{"compound": "wurtzite GaN", "space_group": "P63mc", "system": "Ag on Ga's site, charge -1, spin 1/2, about C3v symmetry, nucleus: Ga with 4 N at 1.92 to 1.96 Å, 1.92 Å from the atom with the most spin, mean of 3 alike", "method": "HSE06", "remark": "the isotropic part lacks core polarization", "principal ⁶⁹Ga hyperfine value (smallest in size) [MHz]": -53.9, "principal ⁶⁹Ga hyperfine value (middle in size) [MHz]": -55.8, "principal ⁶⁹Ga hyperfine value (largest in size) [MHz]": -56.7}